{"compound": "the gas-phase dissociative ionization e⁻ + GeMe3(NC4H8) → GeMe3 + NC4H8⁺ (rearranged) + 2 e⁻", "system": "ligand: pyrrolidino", "method": "r2SCAN-D4//ωB97X-D3(BJ)", "remark": "not checked against measurements", "Eth (thermochemical, 0 K) [eV]": 8.30}